RPBE//rev-vdW-DF2 run on the reaction CO2* → CO* + O* on Mo(110) precovered with 5.3 C per nm², 1.12 nm² cell (remark: the surface itself rearranges; the layer has a lower arrangement that the search missed) finished: transition-state energy relative to the adsorbed reactant = 0.56 eV
scalar-relativistic Hartree-Fock run on free pair of neutral scandium and titanium atoms, lowest electronic state found, relative to the separate atoms (remark: not checked against measurements) finished: V(r = 0.2 Å) = 8865.1 eV, V(r = 0.25 Å) = 5577.4 eV, V(r = 0.3 Å) = 3659.1 eV, V(r = 0.35 Å) = 2480.4 eV, V(r = 0.4 Å) = 1728.9 eV, V(r = 0.45 Å) = 1246.4 eV
harmonic transition-state theory on r²SCAN+rVV10//rev-vdW-DF2 run on surface reaction CCHCHCHCO_ads → CCHCHCHC_ads + O_ads on Rh(111) with 7.9 × 10¹⁴ cm⁻² of preadsorbed O, 1.01 nm² cell (remark: the same calculation in rev-vdW-DF2 missed its lab check on clean surfaces' barriers; the layer rearranges into a higher form than its reference, and a lower one may exist; the barrier may be too high, as the path starts above the reactants' lowest state; the search may have missed a lower arrangement of the layer; the slab's lower magnetic state isn't used) finished: log10 k_fwd (s⁻¹) at 200 °C = -9.9, log10 k_fwd (s⁻¹) at 300 °C = -5.8, log10 k_fwd (s⁻¹) at 400 °C = -3.0, base-10 logarithm of the per-site reverse rate constant in s⁻¹ at 300 °C and unit coverages = 0.2
ωB97M-V//ωB97X-D3(BJ) run on SiCl2(OSiH3)⁻ formation by electron attachment to gas-phase SiCl3(OSiH3) with loss of a neutral chlorine atom (remark: not checked against measurements) finished: Eth (thermochemical, 0 K) = 2.09 eV
binary-encounter-Bethe (BEB) theory on Hartree-Fock orbitals with an ωB97M-V threshold run on gaseous GeCpCl3, name: trichloro(cyclopentadienyl)germane (remark: not checked against measurements) finished: electron-impact ionisation rate coefficient for Maxwellian electrons at kT = 2 eV = 4.8e-16 m³/s, electron-impact ionisation rate coefficient for Maxwellian electrons at kT = 3 eV = 4e-15 m³/s, electron-impact ionisation rate coefficient for Maxwellian electrons at kT = 5 eV = 2.7e-14 m³/s, electron-impact ionisation rate coefficient for Maxwellian electrons at kT = 10 eV = 1.5e-13 m³/s
harmonic transition-state theory on RPBE//rev-vdW-DF2 run on the reaction AlH(CH3)2* + TaCl5* → AlH(CH3)2Cl* + TaCl4* on Al-terminated Al3Ta(110) finished: log10(kf/s⁻¹) at 200 °C, per site at unit coverages = 5.4, log10(kf/s⁻¹) at 300 °C, per site at unit coverages = 6.6, log10(kf/s⁻¹) at 400 °C, per site at unit coverages = 7.4
ωB97X-D3(BJ) run on product complex of the gas-phase oxygen transfer RuOF4 + CO → RuF4 + CO2, singlet finished: entropy change from the isolated reactants at 298 K and 1 bar = -107.7 J/(mol K), additional inter-reactant O–O bond distance = 2.32 angstrom, Mayer bond order (MBO) of the additional O···O interaction between the reactants = 0.22, Σq_Hirshfeld (atoms of reactant 1) = -0.28 e
r²SCAN-D4//ωB97X-D3(BJ) run on gas-phase dissociation GeH2(NMe2) → GeH(NMe2) + H (remark: not checked against measurements) finished: bond dissociation energy (BDE) at 0 K = 1.81 eV
r²SCAN ΔSCF on r²SCAN+rVV10 geometries run on hydroxylated monoclinic HfO2 (-111) facet with 2.3 terminal OH and 2.3 μ-OH groups per nm², N atom (in C4H13HfN2; bonded to 2 C and Hf, and to Hf of the surface) of the adsorbed product of the step O-Hf(NMe2)3* → O-HfH(NMe2)2* + MeN=CH2 (earlier: Hf(NMe2)4 binds at O-H and loses NMe2 as HNMe2), coverage 0.76 per nm² (remark: its lab check passed, but had no case like this; the product may have lower forms) finished: N 1s BE (vs. E_vac of the adsorbate-free surface, one-point calibration to experiment) = 403.11 eV
B2GP-PLYP-D3(BJ)//ωB97X-D3(BJ) run on Ge(NH2)⁻ formation by electron attachment to gas-phase GeF(NH2) with loss of a neutral fluorine atom (remark: not checked against measurements) finished: Eth (thermochemical, 0 K) = 5.33 eV
scalar-relativistic r²SCAN run on free pair of neutral xenon and iridium atoms, lowest electronic state found, relative to the separate atoms (remark: not checked against measurements; lacks spin-orbit coupling, which matters here) finished: V(r = 2 Å) = 3.313 eV, V(r = 2.2 Å) = 0.916 eV, V(r = 2.4 Å) = 0.283 eV, V(r = 2.6 Å) = 0.027 eV, V(r = 2.8 Å) = -0.137 eV
r²SCAN ΔSCF on r²SCAN+rVV10 geometries run on bare a-InGaZnO4, surface Zn atom (bonded to 3 O, and to P of the adsorbate; 1.6 Å below the adsorbate-free surface's top heavy atom) beside intact adsorbed PH3, coverage 0.86 per nm² (remark: its lab check passed, but had no case like this; one small patch, and a learned potential made the glass; its calibration, in a metal, may not carry over) finished: Zn 2p3/2 BE (vs. E_vac of the adsorbate-free surface, one-point calibration to experiment) = 1027.71 eV